Q: What does r2SCAN+rVV10 + harmonic transition-state theory on rescaled r2SCAN geometries and vibrations give for diffusion of interstitial P in tantalum disilicide (TaSi2) in P6222 (migration through the Si site with P kicking out its occupant, direction of minimum diffusivity, (001) in-plane) (remark: not checked against measurements; one saddle of the network is mostly a move of host atoms, with an assumed prefactor; most of the impurity would be trapped at vacancies, so a measured diffusivity would be lower)?
A: The log10 diffusivity (m²/s, T = 100 °C) is -18.6, the log10 diffusivity (m²/s, T = 400 °C) is -13.0, the log10 diffusivity (m²/s, T = 800 °C) is -10.4, the effective activation energy of diffusivity, −kB d(ln D)/d(1/T), at 400 °C is 0.92 eV and the base-10 logarithm of the Arrhenius prefactor for diffusion in m²/s at 400 °C is -6.1.

Q: What does RPBE + harmonic transition-state theory on rescaled r2SCAN geometries and vibrations give for diffusion of interstitial Ar in ruthenia (RuO2) in P42/mnm (along the slowest direction, in the (001) plane) (remark: not checked against measurements; run without spin, though r2SCAN would give the crystal moments; the small cell strains the interstitial, raising its energy; most of the impurity would be trapped at vacancies, so a measured diffusivity would be lower; reaching this path from the most stable site may cost more)?
A: The log10 diffusivity (m²/s, T = 100 °C) is -28.9, the log10 diffusivity (m²/s, T = 400 °C) is -19.1, the log10 diffusivity (m²/s, T = 800 °C) is -14.6, the effective activation energy of diffusivity, −kB d(ln D)/d(1/T), at 400 °C is 1.61 eV and the base-10 logarithm of the Arrhenius prefactor for diffusion in m²/s at 400 °C is -7.1.

Q: What does r2SCAN+rVV10 + harmonic transition-state theory on rescaled r2SCAN geometries and vibrations give for diffusion of interstitial Br in dititanium nitride (Ti2N) in P42/mnm (along the slowest direction, in the (001) plane) (remark: not checked against measurements; the small cell strains the saddle, raising its energy; one saddle of the network is mostly a move of host atoms, with an assumed prefactor; rough, as the barrier is comparable to kT)?
A: The log10 diffusivity (m²/s, T = 100 °C) is -38.9, the log10 diffusivity (m²/s, T = 400 °C) is -24.5, the log10 diffusivity (m²/s, T = 800 °C) is -17.8, the effective activation energy of diffusivity, −kB d(ln D)/d(1/T), at 400 °C is 2.39 eV and the base-10 logarithm of the Arrhenius prefactor for diffusion in m²/s at 400 °C is -6.6.

Task: estimate the r2SCAN+rVV10 + harmonic transition-state theory on rescaled r2SCAN geometries and vibrations result for diffusion of interstitial B in nickel monosilicide (NiSi) in Pnma (direction of minimum diffusion coefficient: [001]) (remark: not checked against measurements; the barrier for three-dimensional diffusion is at rougher settings; one hop wasn't confirmed by a DFT saddle, so a barrier may be higher; most of the impurity would be trapped at vacancies, so a measured diffusivity would be lower).
Answer: log10 diffusivity (m²/s, T = 100 °C) -21.3, log10 diffusivity (m²/s, T = 400 °C) -14.6, log10 diffusivity (m²/s, T = 800 °C) -11.5, effective activation energy of diffusivity, −kB d(ln D)/d(1/T), at 400 °C 1.11 eV and base-10 logarithm of the Arrhenius prefactor for diffusion in m²/s at 400 °C -6.2